We ran r²SCAN on Sc<sub>3</sub>SnC [#221] and found that its volume is 19 Å³ per atom.
When RhGe<sub>7</sub>Te<sub>16</sub> [#5] is calculated with r2SCAN+rVV10, the D<sub>calc</sub> is 5.70 g/cm3, the decomposition energy (negative if stable) is 98 meV per atom, the cohesive energy is 3.10 eV/atom and the density of states at the Fermi level is 0.10 per eV per atom.
When a neutral oxygen vacancy (V<sub>O</sub>) in HoTiO<sub>3</sub>Cl [#12] is calculated with r²SCAN (remark: 4f moments left out), the change in total cell magnetization due to one vacancy is 0.00 μ_B.
We ran r2SCAN+rVV10 on NiBi<sub>3</sub> [#62] and found that its magnetic moment is 0.0 μ_B/atom.
When MnAu<sub>2</sub> [#139] is calculated with r²SCAN, the D<sub>calc</sub> is 14.84 g/cm3, the decomposition energy (negative if stable) is -13 meV per atom, the cohesive energy is 3.66 eV/atom and the density of states at the Fermi level is 0.32 per eV per atom. Experiment gives it a density of 15.33 g/cm³ (body-centred tetragonal, powder, Debye-Scherrer X-ray diffraction).
When Li<sub>3</sub>Ca<sub>2</sub>SbO<sub>6</sub> [#70] is calculated with HSE, the magnetic moment is 0.0 μ_B/atom.
When TiSnO<sub>4</sub> [#109] is calculated with r²SCAN, the shear modulus μ is 103 GPa and the E is 268 GPa.
We ran r²SCAN on the (20-1) face of Ni<sub>5</sub>Pd<sub>7</sub> [#12] and found that its specific surface energy is 1.7 J m⁻².
We ran r2SCAN+U+rVV10 on the (12-1) face of Ca<sub>2</sub>TaMoO<sub>6</sub> [#11] and found that its specific surface energy is 1.7 J m⁻².
When Bi<sub>2</sub>Al<sub>4</sub>O<sub>9</sub> [#55] is calculated with r²SCAN, the formation enthalpy is -2.7 eV/atom.
When Cu<sub>2</sub>S (dicopper sulfide) [#96] is calculated with HSE, the theoretical VBM–CBM gap is 1.8 eV. In experiments on Cu2S (phase not stated), the band gap is 1.2 eV.
When ScMnSi<sub>2</sub> [#55] is calculated with r²SCAN, the D<sub>calc</sub> is 4.36 g/cm3, the decomposition energy (negative if stable) is 7 meV per atom, the cohesive energy is 4.74 eV/atom and the density of states at the Fermi level is 0.29 per eV per atom.